Computed values

Compound; Symmetry; Method; Remark; Result
trigonal Br6CdKY; P-31c; HSE06; -; "theoretical minimum direct band gap 4.71 eV; theoretical E_gap with SO coupling 4.57 eV; theoretical direct band gap with SOC 4.57 eV"
orthorhombic Ca2KN4Tc; Pmn21; HSE06; -; "theoretical minimum direct band gap 3.49 eV; theoretical E_gap with SO coupling 3.34 eV"
orthorhombic Lu2O12W3; -; HSE06; -; "theoretical minimum direct band gap 6.29 eV; theoretical E_gap with SO coupling 6.21 eV; theoretical direct band gap with SOC 6.27 eV"
orthorhombic Ca3PbS4; Pmmm; HSE06; -; "theoretical minimum direct band gap 2.85 eV; theoretical E_gap with SO coupling 2.08 eV; theoretical direct band gap with SOC 2.08 eV"
trigonal Cl6KLaSr; P-31c; r²SCAN+rVV10; -; theoretical minimum direct band gap 5.20 eV
tetragonal O8PaV2Y; I-4m2; r2SCAN; -; "theoretical minimum direct band gap 0.19 eV; theoretical E_gap with SO coupling 0.11 eV"
Os2OBr8; C2/m; HSE06; -; theoretical minimum direct band gap 1.19 eV
orthorhombic Pb4RaS5; Immm; r²SCAN+rVV10; -; "theoretical minimum direct band gap 1.39 eV; theoretical E_gap with SO coupling 0.73 eV"
tetragonal BaN2Sn; I-42d; HSE06; -; "theoretical minimum direct band gap 2.51 eV; theoretical E_gap with SO coupling 2.51 eV; theoretical direct band gap with SOC 2.51 eV"
In2TeSe; P-6m2; GW (G0W0 from r²SCAN); -; "theoretical minimum direct band gap 0.90 eV; quasiparticle renormalization factor Z at the VBM 0.75; quasi-particle pole strength at the conduction band bottom 0.76; theoretical E_gap with SO coupling 0.80 eV; theoretical direct band gap with SOC 0.80 eV"
stillwellite-type BGeO5Pr; P31; HSE06; 4f levels left out; theoretical minimum direct band gap 6.06 eV
hexagonal ordered Na3Sb0.5P0.5; P-6m2; r²SCAN+rVV10; -; "theoretical minimum direct band gap 0.78 eV; theoretical E_gap with SO coupling 0.61 eV"
triclinic F12K6Rh; P-1; r2SCAN; -; theoretical minimum direct band gap 0.62 eV
NiPa2O6; Pnnm; r²SCAN+U; -; "theoretical minimum direct band gap 3.14 eV; theoretical E_gap with SO coupling 2.82 eV"
tetragonal Fr4S5U; I4; HSE06; -; "theoretical minimum direct band gap 2.27 eV; theoretical E_gap with SO coupling 1.82 eV; theoretical direct band gap with SOC 1.88 eV"
triclinic C16H18ClN3O2; P-1; HSE06; -; "theoretical minimum direct band gap 2.94 eV; theoretical E_gap with SO coupling 2.93 eV"